With ωB97X-D3(BJ), we obtain for the initial complex formed by MoBr4 and SiH2Cl2 en route to Mo(SiHCl2)Br3 and HBr via gas-phase silylation (in the S = 1 spin state) a Mo-Br bond length (bond that breaks during the reaction) of 2.39 Å, a Mayer bond order of the Mo–Br bond broken in the reaction of 1.07, a H-Si bond length (bond that breaks during the reaction) of 1.47 Å, a Mayer bond order of the H–Si bond broken in the reaction of 0.94, a d(Mo–Si) for the bond formed by the reaction of 3.78 Å and a Mayer bond order of the new Mo–Si bond made by the reaction of 0.00.